Computed values

At the hybrid DFT (HSE06) level, interstitial W in 4H-SiC (space group P63mc) (net spin 1 μB at charge +3 and 0 μB at charge +2) (remark: such values missed their lab check) shows an emission width at 0 K (electron capture at charge +3) of 0.34 eV.

At the DFT (r2SCAN) level, P on O's site in monoclinic HfO2 (space group P21/c) (on the O site with 3 Hf neighbours at a mean 2.08 Å, net spin 0 μB at charge +5 and 1 μB at charge +4, in a metastable form at charge +4) (remark: it has rearranged away from the named sites; one charge is never the lowest (negative U); such values missed their lab check) shows an emission width at 0 K (electron capture at charge +5) of 0.44 eV.

At the DD-r²SCAN level, Se on Si's site in diamond cubic Si (space group Fd-3m) (net spin 1 μB at charge +1 and 0 μB at charge 0) (remark: such values missed their lab check) shows an emission width at 0 K (electron capture at charge +1) of 0.06 eV and an emission width at 0 K (hole capture at charge 0) of 0.06 eV.

According to DD-r²SCAN, a Zn-on-Ga antisite defect (ZnGa) in InGaZnO₄ (space group P2/m) (with its cations ordered, net spin 1 μB at charge 0 and 0 μB at charge -1) (remark: such values missed their lab check) has an emission width at 0 K (electron capture at charge 0) of 0.52 eV.

According to hybrid DFT (HSE06), the vacancy-vacancy pair (VN–VSi) in β-Si₃N₄ (on the N site with 3 Si neighbours at a mean 1.74 Å, net spin 1 μB at charge 0 and 0 μB at charge -1, in a metastable form at charge 0) (remark: such values missed their lab check) has an emission width at 0 K (electron capture at charge 0) of 0.67 eV.

At the DD-r²SCAN level, a Si vacancy (VSi) in sinoite (Si₂N₂O) (net spin 1 μB at charge -1 and 0 μB at charge -2, in a metastable form at charge -1) (remark: one charge is never the lowest (negative U); such values missed their lab check) shows an emission width at 0 K (electron capture at charge -1) of 0.72 eV and an emission width at 0 K (hole capture at charge -2) of 0.69 eV.

According to DFT (r2SCAN), interstitial Rh (Rhᵢ) in alpha-Al₂O₃ (space group R3̄c) (net spin 0 μB at charge +3 and 1 μB at charge +2, in a metastable form at charge +2) (remark: such values missed their lab check) has an emission width at 0 K (electron capture at charge +3) of 0.77 eV and an emission width at 0 K (hole capture at charge +2) of 0.76 eV.

According to HISS, Hg substituting for Si (HgSi) in quartz (SiO₂) (space group P3₂21) (net spin 1 μB at charge +1 and 0 μB at charge 0) (remark: it has rearranged away from the named sites; the same atoms are lower as another defect; such values missed their lab check) has an emission width at 0 K (electron capture at charge +1) of 0.61 eV.

According to DFT (r2SCAN), the Cd-vacancy pair (CdGa–VN) in GaN (net spin 0 μB at charge +2 and 1 μB at charge +1) (remark: one charge is never the lowest (negative U); such values missed their lab check) has an emission width at 0 K (electron capture at charge +2) of 0.37 eV.

At the hybrid DFT (HSE06) level, the C-vacancy pair (CSi–VSi) in zinc-blende Si₀.₅Ge₀.₅ (an ordered alloy, net spin 0 μB at charge 0 and 1 μB at charge -1) (remark: the same atoms are lower as another defect; the spin is unsure; such values missed their lab check) shows an emission width at 0 K (electron capture at charge 0) of 0.07 eV.

According to hybrid DFT (HSE06), N on Al's site in wurtzite AlN (space group P63mc) (net spin 1 μB at charge +3 and 0 μB at charge +2, in a metastable form at charge +2) (remark: such values missed their lab check) has an emission width at 0 K (electron capture at charge +3) of 0.58 eV.

At the HISS level, Rh substituting for Zr (RhZr) in monoclinic ZrO₂ (net spin 1 μB at charge -4 and 0 μB at charge -5, in a metastable form at charge -4) (remark: one charge is never the lowest (negative U); it has rearranged away from the named sites; a lower electronic state was found; one vibration describes it poorly; the host also self-traps holes; such values missed their lab check) shows an emission width at 0 K (hole capture at charge -5) of 0.40 eV.

According to HISS, Li substituting for Ga (LiGa) in β-Ga₂O₃ (on the Ga site with 6 O neighbours at a mean 2.00 Å, net spin 1 μB at charge -1 and 0 μB at charge -2, in a metastable form at charge -1) (remark: the host also self-traps holes; such values missed their lab check) has an emission width at 0 K (hole capture at charge -2) of 0.54 eV.

According to hybrid DFT (HSE06), Ni on C's site in C (space group Fd-3m) (net spin 1 μB at charge +1 and 2 μB at charge 0) (remark: the spin is unsure; such values missed their lab check) has an emission width at 0 K (hole capture at charge 0) of 0.23 eV.

According to HISS, a vacancy of O in HfSiO4 (space group I41/amd) (net spin 1 μB at charge -1 and 0 μB at charge -2) (remark: one charge is never the lowest (negative U); the spin is unsure; a lower electronic state was found; such values missed their lab check) has an emission width at 0 K (hole capture at charge -2) of 0.51 eV.